* an Al vacancy near the interface of pseudomorphic Al0.25Ga0.75N on GaN(0001), 6.1 Å into the Al0.25Ga0.75N from interface 2, the N face, (000-1), of GaN against Al0.25Ga0.75N, at a site bonded to 4 N: TASK (remark: one site in one model; one charge is only metastable; the defect moves or rebonds away from this site; the same calculation in HSE06 missed its lab check) +4/+3 trap level above the GaN valence band edge -0.58 eV
* Co/V(110), single adatom at a close-packed step: transition-state theory on RPBE with PBEsol's prefactor (remark: the same calculation in r2SCAN+rVV10 missed its lab check on barriers; the adatom is metastable, as it's lower once it enters or rearranges the surface; the program warned about an electronic state; functionals disagree on its spin) step-down hop rate per path at 25 °C 1e-09 s⁻¹, step-down hop rate per path at 100 °C 2.1e-05 s⁻¹, step-down hop rate per path at 250 °C 1.7 s⁻¹, step-down hop rate per path at 400 °C 910 s⁻¹
* dimerized Si(100)-(2×1), θ(H) = 1 ML, one H on every dimer atom, reaction Si-H* + Ni(iPr-amd)2 → Si-Ni(iPr-amd)* + HiPr-amd (ligand exchange on a hydrogen-ended surface; iPr-amd = N,N'-diisopropylacetamidinato), cell cross-section 1.18 nm² parallel to the surface: r2SCAN+rVV10 (remark: not checked against measurements; a lower path may exist; a spin crossing wasn't calculated) maximum uphill energy along the full pathway through desorption, from any state to any later one 0.88 eV
* gaseous SnCl3(OtBu), name: (tert-butoxo)trichlorotin: binary-encounter-Bethe (BEB) theory on G0W0 levels//ωB97X-D3(BJ) (remark: not checked against measurements) total electron-impact ionization cross section at 12 eV 0.163 Å², total electron-impact ionization cross section at 15 eV 2.79 Å², total electron-impact ionization cross section at 20 eV 8.97 Å², total electron-impact ionization cross section at 30 eV 17.7 Å², total electron-impact ionization cross section at 50 eV 24.7 Å², total electron-impact ionization cross section at 70 eV 26.1 Å²
* reaction HfCp2(NH)Cl2* → HfCp2Cl2* + NH* on Hf/N-terminated HfN(100): RPBE//rev-vdW-DF2 (remark: only an estimate, as no saddle converged) ETS − EIS, with the adsorbed reactant as initial state 2.49 eV
* the aqueous cleavage of the Ge-O bond of Ge(OH)-OGeOH (a cluster model of GeO) by OH⁻, 3 further explicit waters, etchant at 1 mol/L, associative path: B3LYP-D4/C-PCM (remark: this method missed its lab check) free energy rise between the two structures that determine the ωB97M-V barrier (25 °C) 70.7 kJ/mol
* a-In-Zn-O (cation ratio In:Zn = 2:1), Zn atom (bonded to 4 O at 1.94 to 2.01 Å), no defects, quench #3: r2SCAN with semicore states (remark: such values missed their lab check; a learned potential made the glass) ⁶⁷Zn C_Q 7.4 MHz
* sulfur-doped AlAs (F-43m) with a dopant concentration of 6.8×10²⁰ atoms/cm³ (3.12% of the arsenic replaced), non-SOC calculation, ordered array of neutral impurities, host at its undoped r2SCAN lattice constants: LAK on r2SCAN geometries (remark: the same calculation in HSE06 missed its lab check) optical mass for the same number of electrons added to the frozen bands of the undoped host 0.432 m0, unscreened plasma frequency ħω_p (rigid-band model of the undoped host, same electron density) 1.48 eV
* a shorted capacitor of wurtzite ZnO (0001) between RuAl(110) electrodes, 8 cation planes thick, CsCl-type RuAl strained to fit the film, abrupt single-domain model: r2SCAN+rVV10 (remark: not checked against measurements; the electrode is strained by up to 6.2%; an electrode reconstructed) out-of-plane strain ε33 at the film's midplane (reference: bulk at the same in-plane lattice) 0.3 %
* MoS₂ (2H polytype, P63/mmc) containing 5.8×10²⁰ Cl atoms per cm³ on 1.56% of its S lattice sites, bulk, supercell with neutral dopants, fixed undoped r2SCAN+rVV10 lattice, Wyckoff site symmetry m, spin-orbit coupling omitted: r2SCAN on r2SCAN+rVV10 geometries (remark: not checked against measurements; another form is close in energy, and other methods may prefer it) calculated mean energy of the in-gap dopant band (majority spin, VBM = 0) 0.65 eV, calculated lowest energy of the dopant-induced majority-spin band in the gap, referenced to the top of the valence band 0.60 eV, calculated in-gap impurity band (IB) upper edge for majority spin (VBM = 0) 0.69 eV, in-gap impurity band filling (majority spin) 100 %, Cl site-projected character of the majority-spin impurity band (IB) within the bandgap 9 %, projection of the spin-up (majority) in-gap impurity band onto the atoms adjacent to Cl 62 %
* the reaction MoHCp(CO)3* → MoCp(CO)3* + H* on Mo(110) precovered with 9.1 NH per nm², 1.75 nm² cell: r2SCAN+rVV10//rev-vdW-DF2 (remark: the same calculation in rev-vdW-DF2 missed its lab check on clean surfaces' barriers; an adsorbed state may be short-lived; it may split as it lands; the layer has a lower arrangement that the search missed; no saddle was found on the path) forward barrier on the proposed reaction coordinate, measured from the adsorbed reactant 0.22 eV
* densified SiO₂ glass, reaction Si-O + H2 → Si-H + H-O of one molecule with one Si-O bond, before any molecule comes, for a single 1.65 Å bond picked because its product lies low, with 4 O on the attacked Si and 2 Si on the leaving O at 124° to the bond: r2SCAN+rVV10 (remark: the glass is a bond-switching model) attacked-Si Bader charge 3.25 e, AIM charge on the departing oxygen atom -1.63 e
* hydroxylated monoclinic ZrO₂(001) surface bearing 7.5 bridging OH per nm², reaction O-H* + ZnEt2 → O-ZnEt* + C2H6 (first ligand exchange), calculated in a cell of 1.07 square nanometers: transition-state theory on HSE06-D3(BJ)//r2SCAN+rVV10 (remark: r2SCAN+rVV10 missed its lab check on barriers) common logarithm of the rate coefficient in s⁻¹ for reaction from the adsorbed state at T = 100 °C 6.0, common logarithm of the rate coefficient in s⁻¹ for reaction from the adsorbed state at T = 200 °C 7.4, common logarithm of the rate coefficient in s⁻¹ for reaction from the adsorbed state at T = 300 °C 8.3, common logarithm of the rate coefficient in s⁻¹ for reaction from the adsorbed state at T = 400 °C 8.9
* wurtzite gallium mononitride (P6₃mc, hexagonal), Mg–vacancy complex (MgGa–VGa), total magnetic moment 2 μB for q = 0 and 3 μB for q = -1, metastable configuration at q = 0: HISS (remark: may be a broken-symmetry spin state; the spin is unsure; the carrier changes its orbital on the way; from an extrapolated curve; such barriers missed their lab check, and real ones can be far lower) classical thermal barrier for hole capture from the 1D configuration-coordinate model, starting charge state -1 0.30 eV
* zero-bias junction of FE ZrO₂(001) (Pca2_1) with Ti-terminated TiN(111) on both sides, 8 cation planes thick, rock-salt TiN strained to fit the film, abrupt single-domain model, polarization counted from cubic fluorite, with 1/2 H added for each outermost cation at its top interface, at the top electrode: r2SCAN+rVV10 (remark: this method missed its lab check; a band edge is near the Fermi level in r2SCAN+rVV10, so carriers may spill into the film; electrons in the film probably pin an interface's barrier; includes any change in the interface's bonding) Φn(P away from electrode) − Φn(P toward electrode) 0.07 eV
* the reaction AlHI* → AlI* + H* on Al-terminated Ni2Al3(10-11): r2SCAN+rVV10//rev-vdW-DF2 (remark: the same calculation in rev-vdW-DF2 missed its lab check) ETS − EIS, with the adsorbed reactant as initial state 0.35 eV
* inward diffusion of F at the Si/Ti-terminated TiSi(210) surface, axes b < c < a, 1.0 F atoms/nm², from its most stable site up to 2.15 Å deep to that 2.15 to 4.3 Å deep: rev-vdW-DF2 (remark: not checked against measurements; a host atom moved far off its site; the saddle leads to a state with a displaced host atom) overall barrier height excluding zero-point energy 1.12 eV, ZPE correction to Ea 0 eV, kinetic prefactor (300 °C) 4e+12 s⁻¹
* amorphous oxide with a metal composition of In:Ga:Zn = 1:3:2, O atom (bonded to 1 In, 1 Ga and 1 Zn; to 1 In, 2 Ga and 1 Zn without the defect; 1.59 Å from the defect) at an O vacancy (charge +2; the missing O was bonded to 1 In, 2 Ga and 1 Zn; nearest metals In at 2.1 Å, Zn at 2.3 Å, Ga at 2.4 Å, Ga at 2.4 Å and In at 2.8 Å): r2SCAN (remark: not checked against measurements; a learned potential made the glass; without the cell's charged background, about 0.2 eV higher per unit of positive charge; with the core hole its sign may differ) O 1s binding energy shift without final-state effects, relative to the O average in the defect-free film 0.26 eV, initial-state chemical shift of the O 1s XPS binding energy from the same atom's defect-free value 0.58 eV
* pristine Cu(100), surface Cu atom (bonded to 8 Cu, and to N and Si of the adsorbate; level with the adsorbate-free surface's top heavy atom) beside reacted trisilylamine (split into H8NSi3 (on Cu) and H (on Cu)), θ = 0.99 nm⁻²: r2SCAN on r2SCAN+rVV10 geometries (remark: other products may be lower) Bader effective charge of copper in the ground state 0.08 e, final-state Bader charge of Cu, including the core-hole charge 0.59 e
* clean InSb(110), reaction CBr4(g) → CBr3* + Br* (dissociative adsorption; CBr3 goes to the Sb atom and Br to the In atom) at two bonded surface atoms (bare In and bare Sb), 1.80 nm² cell: r2SCAN+rVV10 (remark: not checked against measurements) reactant adsorption energy (negative if bound) -0.68 eV, overall reaction energy, from the separated reactants to the product -2.25 eV
* wurtzite GaN alloyed with Mg and Si at 8.33% and 8.33% of the cation sites, respectively, (0001)-oriented film at -2% epitaxial strain, biaxial, one Ga₄₀Mg₄Si₄N₄₈ special quasirandom structure, uniform switching through the hexagonal layered (h-BN-type) phase: HSE06 on r2SCAN+rVV10 geometries calculated bandgap energy (at the transition state) 3.18 eV
* aqueous cleavage of the Si-N bond of Si(OSiH3)2(NH2)-NHSiH3 (a cluster model of silicon oxynitride) by HO2⁻ (keeping its O-O bond), 3 additional explicit water molecules, 1 M etchant, associative mechanism: r2SCAN-D4/SMD//B3LYP-D4 (remark: this method missed its lab check; the vibrations don't confirm a saddle) ΔG‡(TS1) vs. separated reactants (Si–O formation, 25 °C) 31.3 kJ/mol
* bare (110) face of In₀.₅Ga₀.₅As, surface Ga atom (bonded to 3 As, and to C of the adsorbate; 0.7 Å below the adsorbate-free surface's top heavy atom) beside intact adsorbed CO, θ = 0.69 nm⁻²: r2SCAN ΔSCF on r2SCAN+rVV10 geometries (remark: its lab check passed, but had no case like this; the alloy is an ordered stand-in; its calibration, in a metal, may not carry over) BE(Ga 2p3/2) relative to E_vac of the surface prior to adsorption (single-line experimental calibration) 1122.05 eV
* amorphous oxide with a metal composition of In:Ga:Zn = 2:1:3, Zn atom (bonded to 4 O; 2.75 Å from the defect) (the higher in shift of 2 such) at interstitial H (charge +1; as a hydroxyl; nearest metals In at 2.5 Å, Zn at 2.6 Å, In at 2.6 Å, Zn at 2.7 Å and Zn at 2.8 Å): r2SCAN (remark: not checked against measurements; a learned potential made the glass; without the cell's charged background, about 0.2 eV higher per unit of positive charge; with the core hole its sign may differ) Zn 1s binding energy shift without final-state effects, relative to the Zn average in the defect-free film 0.33 eV, initial-state chemical shift of the Zn 1s XPS binding energy from the same atom's defect-free value 0.09 eV
* additional tungsten atom in the amorphous HfO₂ matrix, charge state q = +2, electron chemical potential at midgap, average over the cells' most stable sites: PBEsol on r2SCAN geometries (remark: not checked against measurements; a learned potential made the glass; this method may prefer other sites) solution energy with bulk tungsten as the reference state 2.44 eV, solution energy relative to a free W atom -6.70 eV
* Ta-site Li in amorphous Ta₄N, avg. over sites: r2SCAN (remark: not checked against measurements; a learned potential made the glass) E_sub (vs. bulk Li and bulk Ta) 0.85 eV
* pristine Ir(111), Ir atom (bonded to 6 O) of intact adsorbed Ir(acac)3, θ = 0.63 nm⁻²: PBEsol ΔSCF on r2SCAN+rVV10 geometries (remark: not checked against measurements; less sure for a transition metal in a compound) core-level Ir 4f7/2 binding-energy shift (relative to Ir bonded to 6 O in gaseous Ir(acac)3, after adding the adsorbate-free surface's work function) 0.11 eV
* iridium monosilicide (Pnma, orthorhombic), vacancy-mediated migration of Ag, substitutional on the Si site, paired with a Si vacancy, b < a < c setting: r2SCAN (remark: not checked against measurements) binding energy of the solute–vacancy pair (positive values mean binding) 0.56 eV
* the reaction Al(N(CH3)2)(Cp)* → Al(Cp)* + N(CH3)2* on Al/Co-terminated CoAl(110): harmonic transition-state theory on r2SCAN+rVV10//rev-vdW-DF2 (remark: the same calculation in rev-vdW-DF2 missed its lab check on barriers; an adsorbate's ring lies on the surface, and has nearly left its metal; the slab's lower magnetic state isn't used) log10 of the rate constant of the forward reaction in s⁻¹ at 200 °C -2.0, log10 of the rate constant of the forward reaction in s⁻¹ at 300 °C 0.8, log10 of the rate constant of the forward reaction in s⁻¹ at 400 °C 2.7
* bare β-Ga2O3(010), C atom (bonded to 2 H, C and S) of intact adsorbed EtSH, coverage 0.73 per nm²: PBEsol ΔSCF on r2SCAN+rVV10 geometries (remark: not checked against measurements; the surface is metastable, as it has a lower form; at best metastable, as a reacted form is lower) core-level C 1s binding-energy shift relative to C bonded to 2 H, C and S in gaseous EtSH 0.08 eV
* bare (100) face of MgO, surface Mg atom (bonded to 4 O, and to 2 F of the adsorbate; level with the adsorbate-free surface's top heavy atom) beside the adsorbed product of the step WF6 → WF5* + F*, θ = 0.71 nm⁻²: HSE06 ΔSCF on r2SCAN+rVV10 geometries (remark: its lab check passed, but had no case like this; its calibration, in a metal, may not carry over; the product may have lower forms) BE(Mg 2p3/2) relative to E_vac of the surface prior to adsorption (single-line experimental calibration) 53.85 eV
* 1.7 HF nm⁻² on initially bare hexagonal La₂O₃(0001), simulation cell with a 1.20 nm² cross-section parallel to the surface: r2SCAN+rVV10 (remark: a rebuilt layer, which a real surface needn't reach) average Bader charge of added F bonded to 3 La, at least one of which lies more than 0.6 Å above it -0.85 e, d_avg(F–La) for introduced F bound to 3 La (the highest of them more than 0.6 Å above that F) 2.572 Å